Computed values

formula & space group & system & functional & remark & result \\
\hline
interstitial O near the interface of amorphous HfO2 on amorphous InGa3Zn2O8 & - & 0.2 Å into the amorphous InGa3Zn2O8 from interface 1, bonded to 1 Hf + 1 O + 1 Zn at charge 0, bonded to 1 Hf + 1 In + 1 Zn at charge -2 & HSE & one site in one model; a metastable level; the glass itself may hold the carrier; not converged with the cell's size; this method missed its lab check; includes rebonding & offset ΔQ of the potential energy minima in the configuration coordinate diagram, 0/-1 23.2 amu^½ Å \\
β-silicon nitride & - & pair made of carbon incorporated on the silicon sublattice and titanium incorporated on the silicon sublattice, spin magnetic moments of 1 and 0 μB in charge states +1 and 0, respectively, metastable in charge state 0 & HSE & - & generalized coordinate change ΔQ, charge states +1/0 1.30 amu^½ Å; maximum displacement of any atom between the q = +1 and q = 0 geometries 0.16 Å \\
m-hafnium oxide & - & pair made of carbon incorporated on the oxygen sublattice and tin incorporated on the hafnium sublattice, O sublattice position coordinated by 3 Hf atoms, mean separation 2.08 Å, total spin magnetization 0 μB (charge state +2), 1 μB (charge state +1), metastable state of the +2 defect & r²SCAN & one charge is never the lowest (negative U) & generalized coordinate change ΔQ, charge states +2/+1 3.22 amu^½ Å; maximum displacement of any atom between the q = +2 and q = +1 geometries 0.30 Å \\
w-aluminum nitride & - & pair made of zinc incorporated on the aluminum sublattice and a nitrogen-site vacancy, total spin moment of 1 μB in the +1 charge state and 0 μB in the 0 charge state & HISS & - & generalized coordinate change ΔQ, charge states +1/0 2.95 amu^½ Å; maximum displacement of any atom between the q = +1 and q = 0 geometries 0.35 Å \\
alpha-quartz silica & - & pair made of germanium incorporated on the silicon sublattice and an oxygen-site vacancy, total spin moment of 0 μB in the +2 charge state and 1 μB in the +1 charge state & HISS & one charge is never the lowest (negative U); an unsure charge correction & generalized coordinate change ΔQ, charge states +2/+1 6.65 amu^½ Å; maximum displacement of any atom between the q = +2 and q = +1 geometries 0.73 Å \\
interstitial H near the interface of SiO2 on relaxed Si0.75Ge0.25(001) & - & 5.8 Å into the amorphous SiO2 from interface 2, bonded to 1 O at charge +1, bonded to 1 Si at charge -1 & HSE & one site in one model; one charge is only metastable; its depth differs with its charge; this method missed its lab check; includes rebonding & offset ΔQ of the potential energy minima in the configuration coordinate diagram, +1/0 4.9 amu^½ Å \\
ordered Hf₀.₅Zr₀.₅O₂ & Pc, no. 7 & pair made of lanthanum incorporated on the zirconium sublattice and an oxygen-site vacancy, at an O site coordinated by 1 Hf and 2 Zr (mean distance 2.11 Å), magnetic moment 1 μB in charge state +2 and 0 μB in charge state +1 & r²SCAN & one charge would lose its carrier to a band & generalized coordinate change ΔQ, charge states +2/+1 2.65 amu^½ Å; maximum displacement of any atom between the q = +2 and q = +1 geometries 0.23 Å \\
monoclinic zirconia & P2₁/c, no. 14 & palladium incorporated on the zirconium sublattice, total spin moment of 0 μB in the 0 charge state and 1 μB in the -1 charge state & DD-r2SCAN & - & generalized coordinate change ΔQ, charge states 0/-1 1.96 amu^½ Å; maximum displacement of any atom between the q = 0 and q = -1 geometries 0.24 Å \\
wurtzite GaN & P63mc & P on N's site next to interstitial F, net spin 0 μB at charge +3 and 1 μB at charge +2, in a metastable form at charge +2 & r²SCAN & it has rearranged away from the named sites; one charge is never the lowest (negative U) & generalized coordinate change ΔQ, charge states +3/+2 4.15 amu^½ Å; maximum displacement of any atom between the q = +3 and q = +2 geometries 0.30 Å \\
β-Ga2O3 & C2/m & S on O's site next to interstitial H, on the O site with 3 Ga neighbours at a mean 1.91 Å, net spin 0 μB at charge +3 and 1 μB at charge +2 & DD-r2SCAN & one charge is never the lowest (negative U); the pair isn't bound at some charges & generalized coordinate change ΔQ, charge states +3/+2 6.04 amu^½ Å; maximum displacement of any atom between the q = +3 and q = +2 geometries 0.86 Å \\
alpha-quartz GeO2 & P3121 & S on O's site, net spin 1 μB at charge +1 and 0 μB at charge 0 & HSE & the same atoms are lower as another defect & generalized coordinate change ΔQ, charge states +1/0 2.49 amu^½ Å; maximum displacement of any atom between the q = +1 and q = 0 geometries 0.14 Å \\
sapphire (alumina) & - & manganese incorporated on the aluminum sublattice, total spin moment of 3 μB in the +1 charge state and 4 μB in the 0 charge state & DD-r2SCAN & - & generalized coordinate change ΔQ, charge states +1/0 1.44 amu^½ Å; maximum displacement of any atom between the q = +1 and q = 0 geometries 0.15 Å \\
diamond cubic Si & Fd-3m & Se on Si's site next to interstitial Ni, net spin 0 μB at charge +2 and 1 μB at charge +1 & DD-r2SCAN & - & generalized coordinate change ΔQ, charge states +2/+1 1.23 amu^½ Å; maximum displacement of any atom between the q = +2 and q = +1 geometries 0.14 Å \\
4H-SiC & P63mc & Ga on Si's site next to a vacancy of Si, on the hexagonal site of Si and the hexagonal site of Si, net spin 2 μB at charge -1 and 3 μB at charge -2 & r²SCAN & the same atoms are lower as another defect; the spin is unsure; may be a broken-symmetry spin state; the pair isn't bound at some charges & generalized coordinate change ΔQ, charge states -1/-2 0.59 amu^½ Å; maximum displacement of any atom between the q = -1 and q = -2 geometries 0.05 Å \\
near-interface V_Ga at SiO₂/GaN(11̄00) & - & 6.2 Å deep in GaN, measured from interface 2, 4-fold coordinated by N & HSE & one site in one model; the defect moves or rebonds away from this site; this method missed its lab check; includes rebonding & offset ΔQ of the potential energy minima in the configuration coordinate diagram, +2/0 11.9 amu^½ Å \\
wurtzite BeO & P63mc & vacancy of O, net spin 0 μB at charge 0 and 1 μB at charge -1 & DD-r2SCAN & one charge is never the lowest (negative U) & generalized coordinate change ΔQ, charge states 0/-1 1.39 amu^½ Å; maximum displacement of any atom between the q = 0 and q = -1 geometries 0.21 Å \\
diamond-cubic Ge & Fd-3m & As on Ge's site next to a vacancy of Ge, net spin 1 μB at charge 0 and 0 μB at charge -1 & DD-r2SCAN & the spin is unsure; depends on the cell's size & generalized coordinate change ΔQ, charge states 0/-1 2.34 amu^½ Å; maximum displacement of any atom between the q = 0 and q = -1 geometries 0.20 Å \\
an O vacancy near the interface of HfO2/SiO2 on Si(110) & - & 1.2 Å into the amorphous SiO2 from interface 1, the upper (110) face of Si against SiO2, at a site bonded to 2 Si & HSE & one site in one model; one charge is only metastable; the defect moves or rebonds away from this site; not converged with the cell's size; this method missed its lab check; includes rebonding & offset ΔQ of the potential energy minima in the configuration coordinate diagram, +1/0 20.9 amu^½ Å \\
wurtzite ZnO & P63mc & Te on O's site, net spin 0 μB at charge +4 and 1 μB at charge +3, in a metastable form at charge +3 & HISS & the same atoms are lower as another defect; one charge is never the lowest (negative U); an unsure charge correction & generalized coordinate change ΔQ, charge states +4/+3 8.96 amu^½ Å; maximum displacement of any atom between the q = +4 and q = +3 geometries 0.81 Å \\
zinc-blende indium phosphide & - & niobium incorporated on the indium sublattice, total spin moment of 0 μB in the +2 charge state and 1 μB in the +1 charge state & HSE & - & generalized coordinate change ΔQ, charge states +2/+1 1.50 amu^½ Å; maximum displacement of any atom between the q = +2 and q = +1 geometries 0.05 Å \\
IGZO (InGaZnO₄) & P2/m, no. 10 & pair made of nitrogen incorporated on the oxygen sublattice and a zinc-site vacancy, cation-ordered structure, O site coordinated by 2 Ga + 2 Zn, average distance 2.03 Å, total magnetic moment 0 μB for q = -1 and 1 μB for q = -2, metastable configuration for q = -1 & HSE & one charge is never the lowest (negative U); a lower electronic state was found & generalized coordinate change ΔQ, charge states -1/-2 2.12 amu^½ Å; maximum displacement of any atom between the q = -1 and q = -2 geometries 0.11 Å \\
oxygen vacancy near the HfO₂/GaN(0001) interface & - & interface 1 between GaN (Ga face, (0001)) and amorphous HfO₂, 3.3 Å into the HfO₂, 4 Hf nearest neighbours & HSE & one site in one model; one charge is only metastable; the glass itself may hold the carrier; the defect moves or rebonds away from this site; not converged with the cell's size; a lower structure may be missing; this method missed its lab check; includes rebonding & offset ΔQ of the potential energy minima in the configuration coordinate diagram, +2/-2 29.8 amu^½ Å \\
cubic yttrium oxide & Ia3̄, no. 206 & copper incorporated on the yttrium sublattice, Y sublattice position coordinated by 6 O atoms, mean separation 2.28 Å, total spin magnetization 1 μB (charge state +1), 2 μB (charge state 0), metastable state of the 0 defect & DD-r2SCAN & - & generalized coordinate change ΔQ, charge states +1/0 2.33 amu^½ Å; maximum displacement of any atom between the q = +1 and q = 0 geometries 0.28 Å \\
Ga on Al's site near the interface of amorphous Al2O3 on amorphous InGaZn4O7 & - & 1.8 Å into the amorphous Al2O3 from interface 2, at a site bonded to 5 O & HSE & one site in one model; the glass itself may hold the carrier; involves a charge at which the stack's own anions bond to each other; not converged with the cell's size; this method missed its lab check; includes rebonding & offset ΔQ of the potential energy minima in the configuration coordinate diagram, +2/0 10.7 amu^½ Å \\